First-principles data

PET-OMat-S (machine-learned potential) predicts that rhombohedral thallium indium vanadium oxide TlInV2O6 in R3, #146 has a G_Hill of 4.22 GPa, a VRH-averaged elastic modulus E of 10.93 GPa, a highest zone-center phonon frequency of the computed cell of 927.3 cm⁻¹ and a mixing energy relative to InVO3 and TlVO3 in the R-3 structure of -17.08 meV per atom.

PET-MAD-S 1.6 (machine-learned potential) predicts that TaNb3 in Fm-3m has a G_Hill of 16.99 GPa, a VRH-averaged elastic modulus E of 48.51 GPa, a highest zone-center phonon frequency of the computed cell of 185.6 cm⁻¹ and a ΔH_mix from the Im-3m end members Nb and Ta of -2.844 meV per atom.

GFN1-xTB (tight binding) gives cubic Ti4CN3 in Pm-3m, #221 a G_Hill of 118.4 GPa, a VRH-averaged elastic modulus E of 306.3 GPa, a mixing energy relative to TiN and TiC in the Fm-3m structure of -42.42 meV per atom, a Voigt-Reuss-Hill Poisson ratio ν_VRH of 0.294, a longitudinal wave velocity of the polycrystalline aggregate of 8.629 km s⁻¹ and an isotropic aggregate VS of 4.662 km s⁻¹.

EAM (force field) gives trigonal Co-Al-Fe compound Co3Al2Fe in P-3m1, #164 a G_Hill of 58.12 GPa, a VRH-averaged elastic modulus E of 155.7 GPa, a highest zone-center phonon frequency of the computed cell of 351.7 cm⁻¹ and a mixing energy relative to CoFe and CoAl in the Pm-3m structure of -78.84 meV per atom.

MACE-MPA-0 (machine-learned potential) predicts that monoclinic MgInPO5 in P21/c, #14 has a G_Hill of 22.01 GPa, a VRH-averaged elastic modulus E of 58.75 GPa, a highest zone-center phonon frequency of the computed cell of 1039 cm⁻¹, a Voigt-Reuss-Hill Poisson ratio ν_VRH of 0.335, a longitudinal wave velocity of the polycrystalline aggregate of 4.769 km s⁻¹ and an isotropic aggregate VS of 2.378 km s⁻¹.

MACE-MPA-0 (machine-learned potential) gives trigonal titanium chromium molybdenum nitride TiCr2Mo3N6 in P-31m, #162 a G_Hill of 194.4 GPa, a VRH-averaged elastic modulus E of 503.7 GPa, a highest zone-center phonon frequency of the computed cell of 621.0 cm⁻¹, a mixing energy relative to CrMoN2 and TiMoN2 in the P-3m1 structure of -29.95 meV per atom, a Voigt-Reuss-Hill Poisson ratio ν_VRH of 0.295 and a longitudinal wave velocity of the polycrystalline aggregate of 9.339 km s⁻¹.

SevenNet-l3i5 (machine-learned potential) gives monoclinic hafnium zirconium titanium nitride Hf4ZrTiN6 in Cm, #8 a G_Hill of 119.1 GPa, a VRH-averaged elastic modulus E of 309.6 GPa and a Voigt-Reuss-Hill Poisson ratio ν_VRH of 0.300.

DFT (PBE) gives rhombohedral magnesium zinc oxide MgZn4O5 in R3m, #160 a G_Hill of 42.11 GPa, a VRH-averaged elastic modulus E of 113.7 GPa, a c11 of 201.3 GPa and a c12 of 97.01 GPa.

PET-OMat-S (machine-learned potential) gives monoclinic palladium platinum germanide PdPtGe in Pm, #6 a G_Hill of 35.90 GPa, a VRH-averaged elastic modulus E of 100.4 GPa, a Voigt-Reuss-Hill Poisson ratio ν_VRH of 0.399, a longitudinal wave velocity of the polycrystalline aggregate of 4.019 km s⁻¹, an isotropic aggregate VS of 1.651 km s⁻¹ and a θD^el of 222.0 K.

PET-MAD-S 1.6 (machine-learned potential) gives rhombohedral Al8AsP3Bi4 in R3m, #160 a G_Hill of 29.65 GPa, a VRH-averaged elastic modulus E of 75.67 GPa, a c11 of 95.09 GPa, a c12 of 34.33 GPa, a c13 of 32.35 GPa and a c33 of 121.2 GPa.

MACE-MPA-0 (machine-learned potential) predicts that orthorhombic Co-Ni-Ag-Al compound Co2NiAgAl4 in Pmmm, #47 has a G_Hill of 66.19 GPa and a VRH-averaged elastic modulus E of 174.3 GPa.

rev-vdW-DF2 predicts that InGaTe2 in P-6m2 has a G_Hill of 13.45 GPa, a VRH-averaged elastic modulus E of 33.66 GPa, a c11 of 56.85 GPa, a c12 of 16.58 GPa, a c13 of 8.93 GPa and a c33 of 31.30 GPa.

DFT (PBEsol) gives monoclinic CdSnAsP in Cc, #9 a G_Hill of 26.53 GPa, a VRH-averaged elastic modulus E of 69.22 GPa, a highest zone-center phonon frequency of the computed cell of 323.6 cm⁻¹, a Voigt-Reuss-Hill Poisson ratio ν_VRH of 0.305, a longitudinal wave velocity of the polycrystalline aggregate of 4.226 km s⁻¹ and an isotropic aggregate VS of 2.239 km s⁻¹.

DFT (PBEsol) gives trigonal indium gallium antimonide InGaSb2 in P3m1, #156 (remark: doubtful) a G_Hill of 23.98 GPa, a VRH-averaged elastic modulus E of 61.28 GPa, a c11 of 79.68 GPa, a c12 of 31.02 GPa, a c13 of 23.56 GPa and a c33 of 98.24 GPa.

PET-OMAD-S (machine-learned potential) gives tetragonal Nb4CN2 in I4/mmm, #139 a G_Hill of 119.5 GPa, a VRH-averaged elastic modulus E of 309.6 GPa, a c11 of 547.2 GPa, a c12 of 115.9 GPa, a c13 of 141.9 GPa and a c33 of 388.2 GPa.

PBE+D3(BJ) gives monoclinic Hf2ZrS4Te2 in C2/m, #12 a G_Hill of 22.49 GPa, a VRH-averaged elastic modulus E of 54.49 GPa, a highest zone-center phonon frequency of the computed cell of 310.6 cm⁻¹, a Voigt-Reuss-Hill Poisson ratio ν_VRH of 0.211, a longitudinal wave velocity of the polycrystalline aggregate of 3.163 km s⁻¹ and an isotropic aggregate VS of 1.913 km s⁻¹.